At the DFT (LDA) level, the (001) surface of ScGe3 (Cmcm) (9.5 Å film) (remark: doubtful: it includes the strain energy of another functional's geometry) shows a surface energy of 1.31 J/m².
At the hybrid DFT (HSE06) level, AlBiTe3 (110) (P21/m, no. 11) (11.1 Å thick film) shows a surface energy of 0.16 J/m².
At the r²SCAN+rVV10 level, AuCo2Zr2 (100) (P4/mbm, no. 127) (3.4 Å thick film) (remark: doubtful: it includes the strain energy of another functional's geometry) shows a surface energy of 2.01 J/m².
According to hybrid DFT (HSE06), Ga5Ti2 (100) (P4/mbm, no. 127) (18.1 Å thick film) (remark: doubtful: it includes the strain energy of another functional's geometry) has a surface energy of 1.66 J/m².
At the MEAM (force field) level, CoPt (11-20) (R3m, no. 160) (4.0 Å thick film) shows a surface energy of 2.18 J/m².
According to DFT-PBEsol, As2HfTi2Zr (100) (I4mm, no. 107) (3.7 Å thick film) has a surface energy of 2.09 J/m².
According to DFT-PBEsol, the (11-20) surface of SrPdP (P-6m2) (8.2 Å film) has a surface energy of 1.17 J/m².
At the DFT (r2SCAN) level, Cl6InNiRb (11-20) (P312, no. 149) (6.3 Å thick film) shows a surface energy of 0.20 J/m².
At the PET-OMAD-S (machine-learned potential) level, the (010) surface of Mg2AgInSe4 (Cm) (6.4 Å film) shows a surface energy of 0.41 J/m².
At the MACE-MPA-0 (machine-learned potential) level, AgAlY (11-20) (P-6m2, no. 187) (4.6 Å thick film) (remark: doubtful: the cells may differ in a second way, such as a distortion that only some of them made, so their differences needn't come from the stated change) shows a surface energy of 1.09 J/m².
According to DFT-PBEsol, MoPd3 (100) (I4/mmm, no. 139) (3.8 Å thick film) has a surface energy of 2.26 J/m².
At the r²SCAN+D3(BJ)-ATM level, As2CdSr2 (100) (Cmc21, no. 36) (6.6 Å thick film) shows a surface energy of 1.06 J/m².